DFT results

According to optB88-vdW//rev-vdW-DF2, the reaction CCHCHCHCHC* → CCHCHCCHC* + H* on Rh(111) (remark: not checked against measurements) has a reaction energy with each species adsorbed separately of 0.28 eV.
According to DD-PBE0, a single N-for-O substitution in a low-density model of amorphous InGaZnO₄ at 4.75 g/cm³ (at an O site with original In–O bond lengths of 2.11, 2.14 and 2.26 Å) (remark: a learned potential made the glass; not checked against measurements, and a related check on crystals missed; a single hole may be bound too weakly; one site in one model) has a charge-state transition level (+/0) under the CBM of 1.76 eV, a charge-state transition level (0/-) under the CBM of 1.13 eV, a charge-state transition level (+/0) referenced to the VBM of 2.55 eV and a charge-state transition level (0/-) referenced to the VBM of 3.18 eV.
According to r²SCAN, Zn interstitial at the interstitial-type Frank partial dislocation in Si [Fd3̄m] (Burgers vector 1/3⟨111⟩, line along ⟨110⟩, fault plane (111), core structure: 5/7 ring, with every atom fourfold, one defect per 15.4 Å of line) has a nearest-neighbour distance of Zn in the bulk, charge state +1 of 2.46 Å, a net charge on the zinc atom from Löwdin population analysis, for the bulk defect with total charge +1 of 1.24 e and a Hirshfeld magnetic moment of Zn in the bulk in charge state +1 of 0.15 Bohr magnetons.
According to PBEsol + Landauer transport, W at the Σ5 [001] symmetric tilt grain boundary with (310) boundary plane in fcc Cu (substitutional (Cu replaced), solute loading 1.24 atoms per nm²) (remark: the same calculation in r2SCAN missed its lab check on pure metals' clean boundaries; may not be converged) has an added area-specific resistance vs. the undoped boundary of 0.258 fΩ m², a specific resistance (resistance × area) of 0.409 fΩ m², a mean electron reflection probability of 31.9 % and a Landauer conductance per unit cross-sectional area of 0.7806 ×10¹⁵ S/m².
According to r2SCAN+rVV10, the reaction O-H* + Ru(EtCp)2 → O-Ru(EtCp)* + EtCpH (Ru(EtCp)2 = bis(ethylcyclopentadienyl)ruthenium) at a full inhibitor layer of bis(dimethylamino)dimethylsilane (bound by SiMe2(NMe2)2 + H* → SiC4H12N* + C2H7N; 1.7 per nm²) on OH-terminated amorphous HfO₂ (6.7 OH nm⁻²) (supercell area of 1.19 nm²) (remark: a surface atom is drawn up, over an unknown barrier; an unconfirmed saddle; one patch of a glass that a learned potential made) has a q_Bader of the reacting O atom at the transition state of -1.20 e, a q_Bader of the reacting H atom at the transition state of 0.37 e, a q_Bader of the reacting Ru atom at the transition state of 0.85 e and a q_Bader of the reacting C atom at the transition state of -0.15 e.
According to rev-vdW-DF2, dissociation of adsorbed SiCl₃F into SiCl₂F* and Cl* on Si-terminated NbSi₂(101̄2) (remark: this method missed its lab check) has a transition-state energy relative to the adsorbed reactant of 0.52 eV and a transition-state energy referenced to the vapor-phase reactant of 0.13 eV.
At the r²SCAN level, S migration by the interstitial mechanism in wurtzite AlN [P63mc] (path: the lowest for long-range travel, charge 0) (remark: not checked against measurements) shows a diffusion barrier of 1.34 eV, a pressure derivative of the migration barrier, dE_m/dP of 0.7 Å3, a dE_m/dε for in-plane biaxial strain, (001) plane (ε > 0 in tension) of -54 meV/%, a smallest signed change in migration barrier per unit tensile strain over all orientations, uniaxial stress along [100] of -65 meV/% and a maximum strain derivative of the migration barrier over orientations, uniaxial stress along [100] (tensile strain positive) of 72 meV/%.
At the HSE06 level, H replacing Sb in AlSb [F4̄3m] (remark: a further charge may be stable) shows a most positive stable charge of 2 e and a lower limit of the stable charge states of -2 e.
According to r2SCAN+rVV10, a C atom (in CH3; bonded to 3 H, and to Zn of the surface) of reacted InMe3 (split into C2H6In (on O) and CH3 (on Zn)) on hydroxylated wurtzite ZnO(0001), with 5.6 bridging OH per nm² (coverage 0.92 per nm²) (remark: the slab has an unscreened polarization field; other products may be lower) has a min. C-H bond distance of 1.09 Å, a longest C-H bond distance of 1.10 Å, a r(C_ads–Zn_surf) of 1.98 Å and a height z (z = 0 at the top heavy atom of the adsorbate-free surface) of 0.8 Å.
At the RPBE//rev-vdW-DF2 level, SiO* dissociation to O* and Si* on the W(110) surface shows a transition-state energy relative to the adsorbed reactant of 0.13 eV and a transition-state energy referenced to the vapor-phase reactant of -2.65 eV.
At the DD-PBE0 level, interstitial H in amorphous In-Zn oxide (In:Zn = 1:1) (162-atom sample no. 2) (remark: a learned potential made the glass; the activation energy is too high, to judge by measurements) shows an activation energy for long-range migration out of the deepest trap site, charge +1 of 1.23 eV.
According to RPBE//rev-vdW-DF2, the bond scission of adsorbed CH₃C(N)N that gives CH₃CN* and N* on cobalt (0001) (remark: the program warned about an electronic state) has a transition-state energy relative to the adsorbed reactant of 0.84 eV.
At the ωB97X-D3(BJ) level, the transition state of the gas-phase reaction MoOF4 + Si(OH)(NH2)3 → MoO(OSi(NH2)3)F3 + HF (singlet path; second reactant: a molecular model of a silanol on nitride; surface modeled: silicon nitride) shows a breaking Mo–F bond length of 2.18 Å, an order of the breaking molybdenum-fluorine bond from Mayer analysis of 0.44, a breaking H–O bond length of 1.17 Å, an order of the breaking hydrogen-oxygen bond from Mayer analysis of 0.48, an incipient Mo–O bond distance of 2.00 Å and a Mo–O Mayer bond order (forming bond) of 0.69.
According to rev-vdW-DF2, the reaction H2* → 2 H* on Si-terminated C54-TiSi2(111) (remark: this method missed its lab check; DFT didn't follow the whole path) has a transition-state energy relative to the adsorbed reactant of 0.22 eV and a transition-state energy referenced to the vapor-phase reactant of 0.17 eV.
At the r²SCAN level, polar orthorhombic ZrO₂ (space group 29) with cation-site Ca at 3.12% and compensating O vacancies on 1.56% of the O sublattice ((111) film, -1% biaxial strain, Zr₃₁CaO₆₃ SQS cell, homogeneous polarization switching with polar and spacer layers interchanged) (remark: the same calculation in r2SCAN+rVV10 missed its lab check; real films switch at far lower fields) shows an intrinsic switching field from the maximum slope of the energy path, forward of 7.4 MV/cm and a homogeneous-switching coercive field from the path's steepest slope, backward of 5.9 MV/cm.
According to r2SCAN+rVV10, the reaction Si2H6(g) → Si2H5* + H* (dissociative adsorption) at the two atoms of one dimer (bare Ge and bare Ge) on clean Ge(001)-2×1 with +1.5% in-plane biaxial strain (surface supercell of 2.64 nm²) has a zero-point energy correction to the activation energy from the adsorbed state of -0.04 eV, a ZPE correction to the transition state energy, referenced to the separated reactants of -0.02 eV, a change in zero-point energy on adsorption, before reaction of 0.02 eV and a difference in zero-point energy between the product and the separated reactants (product minus reactants) of 0.02 eV.